According to r2SCAN+rVV10, a Ga atom (bonded to 3 Cl, and to Si of the surface) of intact adsorbed GaCl3 on Si(100)-p(2×2) (clean, buckled dimers) (surface coverage 0.85 nm⁻²) (remark: partly dissociated, with a bond stretched by over 18%; at best metastable, as a reacted form is lower) has a min. Ga-Cl bond distance of 2.12 Å, a maximum bond distance r_max(Ga–Cl) of 2.59 Å, a distance from adsorbate Ga to the bonded surface Si atom of 2.40 Å and a height above the topmost non-hydrogen atom of the adsorbate-free surface of 1.6 Å.